Computed values

gas-phase dissociative electron attachment e⁻ + TiMeCl3 → TiMeCl2 + Cl⁻ / r2SCAN-D4//ωB97X-D3(BJ) (remark: not checked against measurements) / thermochemical threshold at 0 K: 0.91 eV